First-principles data

| crystal | system | theory | remark | lowest principal static permittivity | middle principal static permittivity | highest principal static permittivity |
|---|---|---|---|---|---|---|
| perovskite BaTiO3 doped with Bi and K on the Ba site (1 and 1 per 8 formula units, respectively) | lowest-energy arrangement found, stress-free, space group P4mm, pseudocubic axes with a ≤ b ≤ c, single domain at 0 K, clamped strain | DFT (LDA) | the same calculation in r2SCAN+rVV10 missed its lab check; a very soft mode makes the permittivity uncertain along one axis; functionals give different space groups; the cell is polar, so this may be a frozen ferroelectric's response | 27.0 | 416 | 416 |
| perovskite BaTiO3 with 1 Mg for Ti and 2 La for Ba in 8 formula units | lowest arrangement found, stress-free, space group Cm, pseudocubic axes a ≤ b ≤ c, single domain at 0 K and fixed strain | r2SCAN+rVV10 with PBEsol's Born charges and ε∞ | this method missed its lab check; functionals disagree on whether it's polar; the cell is polar, so this may be a frozen ferroelectric's response | 41.6 | 64.9 | 306 |
| perovskite SrZrO3 supercell of 8 formula units with 1 Zr replaced by Ga and another 1 by Ta | lowest-energy arrangement found, stress-free, space group P-1, pseudocubic axes with a ≤ b ≤ c, single domain at 0 K, clamped strain | DFT (LDA) | the same calculation in r2SCAN+rVV10 missed its lab check | 29.9 | 33.3 | 45.4 |
| anatase-type TiO2 with S occupying 1 of the O sites in 16 formula units | stress-free, space group P1, the ideal anatase cell's axes a ≤ b, single domain at 0 K and fixed strain | DFT-PBEsol | the same calculation in r2SCAN+rVV10 missed its lab check; functionals give different space groups; the cell is polar, so this may be a frozen ferroelectric's response | 30.9 | 52.6 | 82.3 |